When gaseous As(SMe)3⁻ (doublet, anion of: tris(methanethiolato)arsine) is calculated with ωB97X-D3(BJ), the smallest arsenic–sulfur internuclear separation (central atom to ligand) is 2.237 angstrom, the longest As–S distance from the central atom to a ligand is 2.849 angstrom, the minimum S-As-S angle is 97 ° and the largest angle subtended at As by two S atoms is 101 °.